DFT results

hydroxylated α-Al2O3(0001), with 15.3 bridging OH per nm², F atom (in F3Mo; bonded to Mo; accepting an H bond from O; one of 3 alike) of the adsorbed product of the step O-H* + (O)2MoF4* → (O)3MoF3* + HF (earlier: MoF6 binds at O-H and loses F as HF, then the grafted group loses F as HF to another O-H), coverage 0.73 per nm²; r²SCAN ΔSCF on r²SCAN+rVV10 geometries (remark: its lab check passed, but had no case like this; the product may have lower forms); fluorine 1s ionisation energy referred to the adsorbate-free surface's vacuum level after calibration against a single measured line: 688.21 eV
α-cristobalite SiO2(101) slab with a surface F density of 4.9 atoms/nm², surface F atom (bonded to Si, and to Hf of the adsorbate; level with the adsorbate-free surface's top heavy atom) beside intact adsorbed HfCl4, coverage 0.61 per nm²; PBEsol ΔSCF on r²SCAN+rVV10 geometries (remark: its lab check passed, but had no case like this); fluorine 1s ionisation energy referred to the adsorbate-free surface's vacuum level after calibration against a single measured line: 693.54 eV
fluorinated m-HfO2(-111) slab with 18.3 F atoms per nm² of surface, surface F atom (bonded to 2 Hf; 0.9 Å below the surface's top heavy atom; one of 9 alike); HSE06 ΔSCF on r²SCAN+rVV10 geometries (remark: its lab check passed, but had no case like this; the surface is metastable, as it has a lower form); F 1s CEBE (vs. vacuum, calibrated to one measured line): 692.22 eV
clean C54-TiSi2(001), F atom (bonded to Ti of the surface) of reacted WF6 (split into F4W (on Si and Ti), F (on Si and Ti) and F (on Ti)), coverage 0.64 per nm²; r²SCAN ΔSCF on r²SCAN+rVV10 geometries (remark: its lab check passed, but had no case like this; the thin slab distorts; the surface is metastable, as it has a lower form; other products may be lower); F 1s core-level binding energy relative to EF (calibrated against one experimental peak): 683.67 eV
bare TiN(100), F atom (bonded to C; one of 4 alike) of intact adsorbed hexafluorobutadiene, coverage 0.86 per nm²; PBEsol ΔSCF on r²SCAN+rVV10 geometries (remark: its lab check passed, but had no case like this; partly dissociated, with a bond stretched by over 18%; at best metastable, as a reacted form is lower); F 1s core-level binding energy relative to EF (calibrated against one experimental peak): 686.79 eV
Ru(0001) surface with a monolayer of hydrogen adsorbed at fcc hollow sites, F atom (bonded to Ru of the surface; F-surface Ru 2.10 Å) of reacted ClF3 (split into ClF2 (on Ru) and F (on Ru)), coverage 0.99 per nm²; r²SCAN ΔSCF on r²SCAN+rVV10 geometries (remark: its lab check passed, but had no case like this; other products may be lower); F 1s core-level binding energy relative to EF (calibrated against one experimental peak): 682.49 eV
bare a-InGaZnO4, F atom (in ClF2; bonded to Cl, and to In of the surface) of reacted ClF3 (split into ClF2 (on In and O) and F (on Zn)), coverage 0.86 per nm²; r²SCAN ΔSCF on r²SCAN+rVV10 geometries (remark: its lab check passed, but had no case like this; one small patch, and a learned potential made the glass; other products may be lower; less sure, as electrons probably drifted into a level that the hole pulls down); fluorine 1s ionisation energy referred to the adsorbate-free surface's vacuum level after calibration against a single measured line: 690.92 eV
clean Mo(110), F atom (bonded to Si, and to Mo of the surface; one of 3 alike) of intact adsorbed SiF4, coverage 0.89 per nm²; r²SCAN ΔSCF on r²SCAN+rVV10 geometries (remark: its lab check passed, but had no case like this; at best metastable, as a reacted form is lower); F 1s core-level binding energy relative to EF (calibrated against one experimental peak): 685.20 eV